Computed values

At the DFT (r2SCAN) level, TaN on Si(111) shows an interface energy E<sub>int</sub> of 0.54 J/m².
At the DFT (r2SCAN) level, Yb on 4H-SiC(000-1) shows an interface energy E<sub>int</sub> of 0.82 J/m².
At the DFT (r2SCAN) level, Ta in contact with InGaAs<sub>2</sub> (110) shows an interface energy E<sub>int</sub> of 0.19 J/m².
At the DFT (r2SCAN) level, NbN on AlAs(110) shows an interface energy E<sub>int</sub> of 1.24 J/m².